r²SCAN gives ZnPb2SnTe4 [P2/m] a density of states within about 0.2 eV of the Fermi energy of 0.117 states/eV per atom.

r²SCAN gives SrCd5 [F-43m] a density of states within about 0.2 eV of the Fermi energy of 0.398 states/eV per atom, a C11 of 27.57 GPa, a C12 of 47.71 GPa and a C44 of 8.32 GPa.

GGA-PBEsol gives karelianite (divanadium trioxide) (uniaxially strained by +3% along [11-20], zero transverse strain) a density of states within about 0.2 eV of the Fermi energy of 0.336 states/eV per atom, a degree of spin polarisation around E_F of 41.29 % and a largest atomic spin magnetic moment of 1.032 μB. Experimentally, unstrained V2O3 (R-3c) has an ordered moment of 1.2 μB (for V).

r2SCAN+SOC gives lutetium monogermanide [Cmcm] a density of states within about 0.2 eV of the Fermi energy of 0.404 states/eV per atom and a mean magnitude of the group velocity on the Fermi surface of 5.607 10⁵ m/s.

AM05 gives L10 TiRh (biaxially strained by -2% in the (001) plane) a density of states within about 0.2 eV of the Fermi energy of 1.187 states/eV per atom and a mean magnitude of the group velocity on the Fermi surface of 3.756 10⁵ m/s.

GGA-PBEsol predicts that Sc4Ni3In [R-3m] has a density of states within about 0.2 eV of the Fermi energy of 0.645 states/eV per atom, a Hill shear modulus of 38.25 GPa, a Hill-averaged Young's modulus of 102.3 GPa, a C11 of 156.4 GPa, a C12 of 90.00 GPa and a C13 of 70.32 GPa.

r2SCAN+rVV10 gives Co2InAg3Ru4 [Amm2] (using the Co2InAg3Cu4 cell parameters) a density of states within about 0.2 eV of the Fermi energy of 0.924 states/eV per atom, a degree of spin polarisation around E_F of 3.03 % and a largest atomic spin magnetic moment of 2.110 μB.

DFT-LDA gives 2H-niobium(IV) selenide [P6_3/mmc] a density of states within about 0.2 eV of the Fermi energy of 0.933 states/eV per atom.

SCAN gives LaZrAgN [Cmcm] a density of states within about 0.2 eV of the Fermi energy of 0.548 states/eV per atom.

AM05 gives PtCu3Al6 [P3m1] a density of states within about 0.2 eV of the Fermi energy of 0.284 states/eV per atom.

HSE gives Zr2BiSb3 [Fmm2] a density of states within about 0.2 eV of the Fermi energy of 0.131 states/eV per atom.

rVV10 gives ZrTiSe4 [P2/m] (-3% biaxial strain in the (001) plane, other dimensions held) a density of states within about 0.2 eV of the Fermi energy of 0.233 states/eV per atom, an E_strained − E_unstrained of 13.57 meV per atom and an average in-plane stress (tensile positive) of -3.292 GPa.